Simulation summary

Compound, Case, Theory, Result
gaseous GeH3(NEt2), -, PBE0-D3(BJ), total dipole moment 0.65 D; E_HOMO -6.12 eV; theoretical HOMO-LUMO energy gap 5.89 eV; ZPE correction to the electronic energy 426.0 kJ/mol; standard-state entropy at 298 K 396 J/(mol K); harmonic frequency of the strongest IR band 2156 cm-1
gaseous Ru(C2H5)(PhEt)I, PhEt: ethylbenzene, ωB97X-D3(BJ), magnitude of the dipole moment 6.39 D
gaseous Ga(acac)3, "from the crystal with space group P21/c, 4 formula units per primitive cell, hypothetical packing copied from the Al analogue", rev-vdW-DF2, dipole moment magnitude 0.17 D; mean distance between bonded gallium and oxygen atoms 1.979 Å
gaseous TaO2, name: tantalum dioxide, ωB97M-V without VV10//ωB97X-D3(BJ), permanent electric dipole moment 5.62 D
an isolated pair of neutral Co and Ba atoms, "lowest electronic state found, positive if the Ba end is positive", scalar-relativistic r2SCAN, dipole moment μ at an interatomic distance of 0.3 Å 0.96 D; dipole moment μ at an interatomic distance of 0.35 Å 1.06 D; dipole moment μ at an interatomic distance of 0.4 Å -0.39 D; dipole moment μ at an interatomic distance of 0.45 Å -0.07 D; dipole moment μ at an interatomic distance of 0.5 Å 0.11 D; dipole moment μ at an interatomic distance of 0.6 Å -0.27 D
gaseous Ir(CO)2, name: dicarbonyliridium, ωB97M-V without VV10//ωB97X-D3(BJ), permanent electric dipole moment 0.00 D
gaseous W(CH3O)(OH)Cl2, -, ωB97X-D3(BJ), magnitude of the dipole moment 3.01 D
gaseous GaH2Ph, -, PBE0-D3(BJ), total dipole moment 1.04 D; E_HOMO -7.42 eV; theoretical HOMO-LUMO energy gap 5.70 eV; ZPE correction to the electronic energy 273.0 kJ/mol; standard-state entropy at 298 K 346 J/(mol K); harmonic frequency of the strongest IR band 1975 cm-1